{"compound": "CuBiTeSe", "space_group": "#26", "system": "(100) biaxial strain, ε = +3%", "method": "DFT-r2SCAN", "remark": "doubtful: the gap is so narrow that the bands may be crossed or inverted", "theoretical smallest valence-to-conduction band gap at the same k-point [eV]": 0.841}
{"compound": "HfZr2TiO8", "space_group": "I-42m", "system": "+3% uniaxial strain along [100], other dimensions held", "method": "DFT-r2SCAN", "strain energy [meV/atom]": 11.86, "applied uniaxial stress (σ > 0 for tension) [GPa]": 11.68}